## rhombohedral Ca-Mg-Zn compound Ca<sub>2</sub>Mg<sub>2</sub>Zn<sub>15</sub> (R-3m)
r²SCAN results
rigidity modulus: 43 GPa
Young's modulus (Y): 109 GPa

## rhombohedral calcium neodymium telluride CaNd<sub>3</sub>Te<sub>4</sub> (R-3m)
r²SCAN results
rigidity modulus: 25 GPa
Young's modulus (Y): 65 GPa

## tetragonal lanthanum indium hydride La<sub>2</sub>InH (P4/nmm)
DFT-LDA results
rigidity modulus: 22 GPa
Young's modulus (Y): 58 GPa

## Ti5V2O13 (P-1)
r2SCAN+U results
rigidity modulus: 95 GPa
Young's modulus (Y): 248 GPa

## monoclinic Ga<sub>4</sub>In<sub>6</sub>Sc<sub>2</sub>Bi<sub>4</sub>O<sub>21</sub> (Cm)
r²SCAN results
rigidity modulus: 48 GPa
Young's modulus (Y): 128 GPa

## orthorhombic Li<sub>3</sub>VO<sub>4</sub> (lithium orthovanadate) (Pmn2<sub>1</sub>)
r2SCAN+rVV10 results
rigidity modulus: 36 GPa
Young's modulus (Y): 93 GPa

## tetragonal AlC<sub>2</sub>P (I-42d)
r²SCAN results
rigidity modulus: 172 GPa
Young's modulus (Y): 406 GPa

## trigonal cobalt molybdenum telluride CoMoTe<sub>4</sub> (P3m1)
r2SCAN+rVV10 results
rigidity modulus: 26 GPa
Young's modulus (Y): 67 GPa

## hexagonal Ni<sub>3</sub>As<sub>2</sub>Se (P6<sub>3</sub>/mmc)
r²SCAN results
rigidity modulus: 47 GPa
Young's modulus (Y): 128 GPa

## trigonal scandium magnesium nitride ScMg<sub>8</sub>N<sub>2</sub> (P-3m1)
r²SCAN results
rigidity modulus: 39 GPa
Young's modulus (Y): 95 GPa

## trigonal Cd<sub>2</sub>Te<sub>3</sub>I<sub>4</sub> (P-3m1)
r2SCAN+D4 results
rigidity modulus: 9 GPa
Young's modulus (Y): 24 GPa

## rhombohedral Cs-Au-In-Ga compound Cs<sub>8</sub>AuIn<sub>8</sub>Ga<sub>3</sub> (R-3c)
r²SCAN results
rigidity modulus: 7 GPa
Young's modulus (Y): 19 GPa

## orthorhombic hafnium titanium nitride Hf<sub>2</sub>Ti<sub>2</sub>N<sub>5</sub> (Cmcm)
r²SCAN results
rigidity modulus: 158 GPa
Young's modulus (Y): 392 GPa

## delafossite NbCuN<sub>2</sub>
r²SCAN results
rigidity modulus: 62 GPa
Young's modulus (Y): 171 GPa

## OsGaP (Aea2)
r²SCAN results
rigidity modulus: 77 GPa
Young's modulus (Y): 203 GPa

## orthorhombic SbAs (antimony arsenide) (Pnma)
r²SCAN results
rigidity modulus: 15 GPa
Young's modulus (Y): 38 GPa

## olivine-type SnMg<sub>2</sub>Se<sub>4</sub>
r2SCAN+rVV10 results
rigidity modulus: 24 GPa
Young's modulus (Y): 61 GPa

## rhombohedral MoW<sub>2</sub>Ti<sub>2</sub>ScC<sub>6</sub> (R3m)
r²SCAN results
rigidity modulus: 206 GPa
Young's modulus (Y): 505 GPa

## PtTe5 (P-3m1)
r2SCAN+D4 results
rigidity modulus: 21 GPa
Young's modulus (Y): 52 GPa

## tetragonal cesium cobalt tin oxide Cs<sub>2</sub>CoSnO<sub>4</sub> (I-4)
r2SCAN+U results
rigidity modulus: 20 GPa
Young's modulus (Y): 54 GPa

## tetragonal Ti<sub>2</sub>N<sub>2</sub>F (I4/mmm)
r²SCAN results
rigidity modulus: 122 GPa
Young's modulus (Y): 310 GPa

## Ca5Mg4V6O24 (I4122)
r2SCAN+U results
rigidity modulus: 55 GPa
Young's modulus (Y): 140 GPa

## FeWO4 (P2/c)
r²SCAN results
rigidity modulus: 34 GPa
Young's modulus (Y): 93 GPa

## orthorhombic barium manganese oxide BaMn<sub>3</sub>O<sub>4</sub> (Pmmm)
r2SCAN+U results
rigidity modulus: 59 GPa
Young's modulus (Y): 152 GPa